crystal	case	theory	remark	result
the aqueous cleavage of the Sn-O bond of Sn(OH)3-OSn(OH)3 (a cluster model of SnO2) by acid hydrolysis with H3O⁺	6 further explicit waters, etchant at 1 mol/L, hydrolysis	r2SCAN-D4/SMD//B3LYP-D4	this method missed its lab check; the change with temperature is unreliable; the metal has fewer neighbors than in many solids, so may react far more easily than its film; the metal may hold too few waters; ωB97M-V's barriers on metals are below measured ones; forms with a further bridge, which can be much lower, were left out	log10 of the pseudo-first-order Eyring rate constant per bond in s⁻¹ at 80 °C and 1 mol/L etchant 5.3; log10 of the pseudo-first-order Eyring rate constant per bond in s⁻¹ at 160 °C and 1 mol/L etchant 6.6
the aqueous cleavage of the Ti-N bond of TiF3-NHTi(OH)3 (a cluster model of the oxidised surface of a nitride of Ti) by water	3 further explicit waters, in pure water, hydrolysis	ωB97M-V/C-PCM//B3LYP-D4	this method missed its lab check; the change with temperature is unreliable; the metal has fewer neighbors than in many solids, so may react far more easily than its film; the metal may hold too few waters; ωB97M-V's barriers on metals are below measured ones; forms with a further bridge, which can be much lower, were left out	log10 of the Eyring rate constant per bond (s⁻¹) in pure water at 80 °C 8.3; log10 of the Eyring rate constant per bond (s⁻¹) in pure water at 160 °C 9.3
the aqueous cleavage of the Al-P bond of AlCl2(H2O)-PH2 (a cluster model of AlP) by acid hydrolysis with H3O⁺	3 further explicit waters, etchant at 1 mol/L, hydrolysis	LC-ωPBE-D3(BJ)/SMD//B3LYP-D4	this method missed its lab check; the change with temperature is unreliable; the metal has fewer neighbors than in many solids, so may react far more easily than its film; the metal may hold too few waters; ωB97M-V's barriers on metals are below measured ones	log10 of the pseudo-first-order Eyring rate constant per bond in s⁻¹ at 80 °C and 1 mol/L etchant 6.0; log10 of the pseudo-first-order Eyring rate constant per bond in s⁻¹ at 160 °C and 1 mol/L etchant 5.3
Si–C bond cleavage by aqueous F⁻ in the low-k organosilicate cluster model Si(OH)3-CH3	microsolvated by 4 extra waters, 1 mol/L etchant, associative route	r2SCAN-D4/SMD//B3LYP-D4	this method missed its lab check; the change with temperature is unreliable	log10 of the pseudo-first-order Eyring rate constant per bond in s⁻¹ at 80 °C and 1 mol/L etchant -10.1
the aqueous cleavage of the Si-O bond of SiH3-OH by OH⁻	3 further explicit waters, etchant at 1 mol/L, associative path	ωB97M-V/C-PCM//B3LYP-D4	this method missed its lab check; the change with temperature is unreliable	log10 of the pseudo-first-order Eyring rate constant per bond in s⁻¹ at 80 °C and 1 mol/L etchant 5.1